Computed values

melt-quenched amorphous InGaZnO4 (quench rate 270 K/ps), O atom (bonded to 2 Ga and 1 Zn; to 2 Ga and 2 Zn without the defect; 3.58 Å from the defect) at an O vacancy (charge +2; the missing O was bonded to 1 In, 1 Ga and 1 Zn; nearest metals Zn at 2.1 Å, In at 2.5 Å, Ga at 3.0 Å, Ga at 3.1 Å and Ga at 3.5 Å)
functional: r2SCAN
remark: not checked against measurements; a learned potential made the glass; without the cell's charged background, about 0.2 eV higher per unit of positive charge; with the core hole its sign may differ
initial-state contribution to the O 1s binding energy shift from the average over O atoms in the defect-free film: 0.54 eV
O 1s binding energy shift in the initial-state approximation, relative to the same atom without the defect: -0.30 eV